DFT results

1. low-density a-InGaZnO4 model with ρ = 5.24 g·cm⁻³, O atom (bonded to 2 In and 1 Zn; 2.67 Å from the defect) at an O vacancy (charge 0; the missing O was bonded to 3 In and 1 Zn; nearest metals In at 1.5 Å, In at 2.0 Å, Zn at 2.8 Å, In at 2.8 Å and In at 3.3 Å): DFT-r2SCAN (remark: such values missed their lab check; a learned potential made the glass) ¹⁷O quadrupolar coupling constant C_Q 5.19 MHz, asymmetry η_Q of the quadrupole coupling tensor 0.56